{"formula": "Cd5ZnS4Te2", "sg": "P1", "xc": "PBEsol+D3(BJ)", "remark": "doubtful: it includes the strain energy of another functional's geometry", "enthalpy of mixing ΔH_mix from the Imm2 end members Zn3S2Te and Cd3S2Te [meV/atom]": 6.031}
{"formula": "ZnCd2S2Te", "sg": "Cm", "xc": "MACE-MPA-0 (machine-learned potential)", "enthalpy of mixing ΔH_mix from the Imm2 end members Zn3S2Te and Cd3S2Te [meV/atom]": 10.84}